Calculated properties

- (101) surface of α-cristobalite SiO2 with a single-silanol density of 4.9 nm⁻², C atom (in C5H7CuO2; bonded to H and 2 C) of the adsorbed product of the step O-H* + Cu(acac)2 → O-Cu(acac)* + Hacac, coverage = 0.61/nm2: PBEsol ΔSCF on r2SCAN+rVV10 geometries (remark: not checked against measurements; the product may have lower forms) C 1s XPS peak shift in binding energy, referenced to C with 4 bonded H neighbours in CH4 vapour -0.57 eV